| Compound | Symmetry | Functional | Least direct gap within one spin by G0W0 from r2SCAN [eV] | Splitting of the conduction edge between the spins by G0W0 from r2SCAN [eV] | Band gap by G0W0 from r2SCAN [eV] | Splitting of the valence edge between the spins by G0W0 from r2SCAN [eV] |
|---|---|---|---|---|---|---|
| CuCrO4 (copper(II) chromate) | #63 | G0W0 from r²SCAN | 2.11 | 0.00 | 2.01 | 0.00 |